Simulation summary

According to r2SCAN meta-GGA, the 197Au Mössbauer spectrum of Sc₃RhAu₂ (space group P4/mmm) has a quadrupole splitting (QS) at the Au site of -0.32 mm/s, an electric field gradient V_zz at Au of -2.99 ×10²¹ V/m² and an EFG asymmetry parameter η at the Au site of 0.00.
At the r2SCAN meta-GGA level, the 197Au Mössbauer spectrum of Sc₃AuN (space group Imma) shows a quadrupole splitting (QS) at the Au site of -1.23 mm/s, an electric field gradient V_zz at Au of -11.6 ×10²¹ V/m² and an EFG asymmetry parameter η at the Au site of 0.06.
At the r2SCAN meta-GGA level, the 193Ir Mössbauer spectrum of WNi₆Ir (space group Fmmm) shows a quadrupole splitting (QS) at the Ir site of 1.17 mm/s, an electric field gradient V_zz at Ir of 7.14 ×10²¹ V/m² and an EFG asymmetry parameter η at the Ir site of 0.64.
At the r2SCAN meta-GGA level, the 197Au Mössbauer spectrum of Sr₂Ni₃AuSb₄ (space group P4̄m2) shows a quadrupole splitting (QS) at the Au site of -0.40 mm/s, an electric field gradient V_zz at Au of -3.81 ×10²¹ V/m² and an EFG asymmetry parameter η at the Au site of 0.00.
At the r2SCAN meta-GGA level, the 193Ir Mössbauer spectrum of SrCoIrP₂ (space group I4̄m2) shows a quadrupole splitting (QS) at the Ir site of 0.74 mm/s, an electric field gradient V_zz at Ir of 4.77 ×10²¹ V/m² and an EFG asymmetry parameter η at the Ir site of 0.00.
According to r2SCAN meta-GGA, the 193Ir Mössbauer spectrum of IrCu5Zn6 (space group Cmmm) has a quadrupole splitting (QS) at the Ir site of -0.75 mm/s, an electric field gradient V_zz at Ir of -4.87 ×10²¹ V/m² and an EFG asymmetry parameter η at the Ir site of 0.04.
At the r2SCAN meta-GGA level, the 197Au Mössbauer spectrum of ZrPd12Au6 (space group R-3) shows a quadrupole splitting (QS) at the Au site of 0.19 mm/s, an electric field gradient V_zz at Au of 1.53 ×10²¹ V/m² and an EFG asymmetry parameter η at the Au site of 0.98.
At the r²SCAN+rVV10 level, the 197Au Mössbauer spectrum of BaYAuTe₃ (space group P2₁/m) shows a quadrupole splitting (QS) at the Au site of 0.40 mm/s, an electric field gradient V_zz at Au of 3.47 ×10²¹ V/m² and an EFG asymmetry parameter η at the Au site of 0.74.
At the r2SCAN meta-GGA level, the 197Au Mössbauer spectrum of BaAu₂Zn₅ (space group Immm) shows a quadrupole splitting (QS) at the Au site of -1.09 mm/s, an electric field gradient V_zz at Au of -10.2 ×10²¹ V/m² and an EFG asymmetry parameter η at the Au site of 0.16.
According to r²SCAN+rVV10, the 197Au Mössbauer spectrum of C₂₁H₃₀AuF₆Sb (space group R3) has a quadrupole splitting (QS) at the Au site of 5.39 mm/s, an electric field gradient V_zz at Au of 50.8 ×10²¹ V/m² and an EFG asymmetry parameter η at the Au site of 0.00.
At the r2SCAN meta-GGA level, the 197Au Mössbauer spectrum of SrAuSn (space group P6̄m2) shows a quadrupole splitting (QS) at the Au site of 4.85 mm/s, an electric field gradient V_zz at Au of 45.7 ×10²¹ V/m² and an EFG asymmetry parameter η at the Au site of 0.00.
According to r2SCAN meta-GGA, the 197Au Mössbauer spectrum of Gd₂YMg₃AuGa₂ (space group Amm2) has a quadrupole splitting (QS) at the Au site of 0.49 mm/s, an electric field gradient V_zz at Au of 4.61 ×10²¹ V/m² and an EFG asymmetry parameter η at the Au site of 0.16.
According to r2SCAN meta-GGA, the 197Au Mössbauer spectrum of LaAuZn (space group P6₃/mmc) has a quadrupole splitting (QS) at the Au site of 4.27 mm/s, an electric field gradient V_zz at Au of 40.3 ×10²¹ V/m² and an EFG asymmetry parameter η at the Au site of 0.00.
At the r2SCAN meta-GGA level, the 193Ir Mössbauer spectrum of LaIrCu₄ (space group Cmmm) shows a quadrupole splitting (QS) at the Ir site of -4.99 mm/s, an electric field gradient V_zz at Ir of -29.0 ×10²¹ V/m² and an EFG asymmetry parameter η at the Ir site of 0.85.
At the r2SCAN meta-GGA level, the 193Ir Mössbauer spectrum of Y₂IrPdGa₄ (space group Amm2) shows a quadrupole splitting (QS) at the Ir site of 1.89 mm/s, an electric field gradient V_zz at Ir of 11.6 ×10²¹ V/m² and an EFG asymmetry parameter η at the Ir site of 0.58.
According to r²SCAN+rVV10, the 193Ir Mössbauer spectrum of RbPbIrBr₆ (space group P3̄1c) has a quadrupole splitting (QS) at the Ir site of 0.27 mm/s, an electric field gradient V_zz at Ir of 1.74 ×10²¹ V/m² and an EFG asymmetry parameter η at the Ir site of 0.00.